| formula | symmetry | case | theory | remark | result |
|---|---|---|---|---|---|
| C | Fd-3m, #227 | S–C complex (S_C–C_i), charge +1, spin 1/2, about C1 symmetry, nucleus: C with 3 C at 1.33 to 1.44 Å, part of the defect and with the most spin | r2SCAN on HSE06 geometries | in a test radical the isotropic part was over 25% off the all-electron value | isotropic HFCC for ¹³C 139 MHz; b(¹³C) (where A∥ = a + 2b) 81.4 MHz |
| 4H-SiC | P6_3mc, #186 | Cd-on-Si substitution (Cd_Si), 4H polytype, charge -1, spin 1/2, on the hexagonal site of Si, about C1 symmetry, nucleus: C with 4 Si at 1.87 to 1.89 Å, 2.87 Å from the atom with the most spin, mean of 2 alike | hybrid DFT (HSE06) | - | isotropic HFCC for ¹³C 9.91 MHz; b(¹³C) (where A∥ = a + 2b) 3.72 MHz; ∫(ρ↑ − ρ↓) dV over the atom's Voronoi cell 0.033 electrons; s-projected spin magnetization within the atom's PAW sphere 0.002 electrons; l = 1 component of the spin population in the atom's PAW sphere 0.019 electrons |